According to r2SCAN+rVV10//rev-vdW-DF2, AlCl2I adsorbed on the Al/Sc-terminated Al3Sc(111) surface (remark: the same calculation in rev-vdW-DF2 missed its lab check on binding energies; some starts fell apart, so it may be short-lived) has a harmonic-oscillator adsorption free energy at 10 Pa, 200 °C of -0.95 eV, a harmonic-oscillator adsorption free energy at 10 Pa, 300 °C of -0.70 eV and a harmonic-oscillator adsorption free energy at 10 Pa, 400 °C of -0.44 eV.
According to rev-vdW-DF2, MoF3 adsorbed on Si-terminated Mo3Si(110) (remark: this method missed its lab check on binding energies) has a harmonic-oscillator adsorption free energy at 10 Pa, 200 °C of -2.38 eV, a harmonic-oscillator adsorption free energy at 10 Pa, 300 °C of -2.10 eV and a harmonic-oscillator adsorption free energy at 10 Pa, 400 °C of -1.82 eV.
According to optB88-vdW//rev-vdW-DF2, CH<sub>2</sub>CHNH<sub>2</sub> adsorbed on the (010) surface of NiSi with mixed Ni/Si termination (lattice parameters b < a < c) (remark: the same calculation in rev-vdW-DF2 missed its lab check on binding energies) has a harmonic-oscillator adsorption free energy at 10 Pa, 200 °C of -0.85 eV, a harmonic-oscillator adsorption free energy at 10 Pa, 300 °C of -0.55 eV and a harmonic-oscillator adsorption free energy at 10 Pa, 400 °C of -0.25 eV.
At the r2SCAN+rVV10//rev-vdW-DF2 level, Al(CH<sub>3</sub>CH(CH<sub>2</sub>)CH<sub>3</sub>)2(Me-amd)(ads) on IrAl(110) (Al/Ir termination) (Me-amd: N,N'-dimethylacetamidinate) (remark: the same calculation in rev-vdW-DF2 missed its lab check on binding energies) shows a harmonic-oscillator adsorption free energy at 10 Pa, 200 °C of -0.95 eV, a harmonic-oscillator adsorption free energy at 10 Pa, 300 °C of -0.59 eV and a harmonic-oscillator adsorption free energy at 10 Pa, 400 °C of -0.23 eV.
At the optB88-vdW//rev-vdW-DF2 level, SiFI3 on the Ru/Si-terminated CsCl-type RuSi(110) surface (remark: the same calculation in rev-vdW-DF2 missed its lab check on binding energies; some starts fell apart, so it may be short-lived) shows a harmonic-oscillator adsorption free energy at 10 Pa, 200 °C of 0.22 eV, a harmonic-oscillator adsorption free energy at 10 Pa, 300 °C of 0.48 eV and a harmonic-oscillator adsorption free energy at 10 Pa, 400 °C of 0.75 eV.
According to rev-vdW-DF2, SiClF<sub>3</sub>* on Si-terminated t-MoSi<sub>2</sub>(112) (remark: this method missed its lab check on binding energies) has a harmonic-oscillator adsorption free energy at 10 Pa, 200 °C of 0.88 eV, a harmonic-oscillator adsorption free energy at 10 Pa, 300 °C of 1.10 eV and a harmonic-oscillator adsorption free energy at 10 Pa, 400 °C of 1.33 eV.
At the rev-vdW-DF2 level, HCOOH/Rh(111) (remark: this method missed its lab check on binding energies; some starts fell apart, so it may be short-lived) shows a harmonic-oscillator adsorption free energy at 10 Pa, 200 °C of 0.46 eV, a harmonic-oscillator adsorption free energy at 10 Pa, 300 °C of 0.70 eV and a harmonic-oscillator adsorption free energy at 10 Pa, 400 °C of 0.94 eV.
At the rev-vdW-DF2 level, HCN adsorbed on Si-terminated ZrSi2(021) (axes c < a < b) (remark: this method missed its lab check on binding energies) shows a harmonic-oscillator adsorption free energy at 10 Pa, 200 °C of -0.54 eV, a harmonic-oscillator adsorption free energy at 10 Pa, 300 °C of -0.28 eV and a harmonic-oscillator adsorption free energy at 10 Pa, 400 °C of -0.02 eV.
According to rev-vdW-DF2, Co(iPr-dad)2 adsorbed on Co/Si-terminated CoSi(100) (iPr-dad: 1,4-diisopropyl-1,4-diazabutadiene) (remark: this method missed its lab check on binding energies; an adsorbed state has a lower form, perhaps behind a barrier) has a harmonic-oscillator adsorption free energy at 10 Pa, 200 °C of -0.34 eV, a harmonic-oscillator adsorption free energy at 10 Pa, 300 °C of 0.04 eV and a harmonic-oscillator adsorption free energy at 10 Pa, 400 °C of 0.42 eV.
At the rev-vdW-DF2 level, NbF<sub>4</sub> adsorbate on NbSi<sub>2</sub>(10-12), Si-terminated (remark: this method missed its lab check on binding energies; some starts fell apart, so it may be short-lived) shows a harmonic-oscillator adsorption free energy at 10 Pa, 200 °C of -0.80 eV, a harmonic-oscillator adsorption free energy at 10 Pa, 300 °C of -0.53 eV and a harmonic-oscillator adsorption free energy at 10 Pa, 400 °C of -0.26 eV.
According to r2SCAN+rVV10//rev-vdW-DF2, AlH<sub>3</sub>(N(CH<sub>3</sub>)<sub>3</sub>)/RuAl(100) (Al-terminated) (remark: the same calculation in rev-vdW-DF2 missed its lab check on binding energies) has a harmonic-oscillator adsorption free energy at 10 Pa, 200 °C of -0.91 eV, a harmonic-oscillator adsorption free energy at 10 Pa, 300 °C of -0.62 eV and a harmonic-oscillator adsorption free energy at 10 Pa, 400 °C of -0.34 eV.
At the rev-vdW-DF2 level, CO/Co(0001) (remark: this method missed its lab check on binding energies) shows a harmonic-oscillator adsorption free energy at 10 Pa, 200 °C of -0.66 eV, a harmonic-oscillator adsorption free energy at 10 Pa, 300 °C of -0.43 eV and a harmonic-oscillator adsorption free energy at 10 Pa, 400 °C of -0.20 eV.
According to rev-vdW-DF2, SiBr<sub>2</sub>I<sub>2</sub> on the silicon-terminated (021) surface of C49-phase TiSi<sub>2</sub> (lattice parameters a < c < b) (remark: this method missed its lab check on binding energies; some starts fell apart, so it may be short-lived) has a harmonic-oscillator adsorption free energy at 10 Pa, 200 °C of 0.81 eV, a harmonic-oscillator adsorption free energy at 10 Pa, 300 °C of 1.08 eV and a harmonic-oscillator adsorption free energy at 10 Pa, 400 °C of 1.35 eV.
According to r2SCAN+rVV10//rev-vdW-DF2, CHCCCH/Mo(110) (remark: the same calculation in rev-vdW-DF2 missed its lab check on binding energies) has a harmonic-oscillator adsorption free energy at 10 Pa, 200 °C of -4.98 eV, a harmonic-oscillator adsorption free energy at 10 Pa, 300 °C of -4.69 eV and a harmonic-oscillator adsorption free energy at 10 Pa, 400 °C of -4.40 eV.
At the optB88-vdW//rev-vdW-DF2 level, HMe-amd adsorbed on Ni-terminated δ-Ni2Si(100) (axes b < a < c) (HMe-amd: N,N'-dimethylacetamidine) (remark: the same calculation in rev-vdW-DF2 missed its lab check on binding energies) shows a harmonic-oscillator adsorption free energy at 10 Pa, 200 °C of -0.53 eV, a harmonic-oscillator adsorption free energy at 10 Pa, 300 °C of -0.23 eV and a harmonic-oscillator adsorption free energy at 10 Pa, 400 °C of 0.06 eV.
According to r2SCAN+rVV10//rev-vdW-DF2, SiH<sub>2</sub>F<sub>2</sub>* on Si-terminated t-WSi<sub>2</sub>(112) (remark: the same calculation in rev-vdW-DF2 missed its lab check on binding energies) has a harmonic-oscillator adsorption free energy at 10 Pa, 200 °C of 0.81 eV, a harmonic-oscillator adsorption free energy at 10 Pa, 300 °C of 1.03 eV and a harmonic-oscillator adsorption free energy at 10 Pa, 400 °C of 1.23 eV.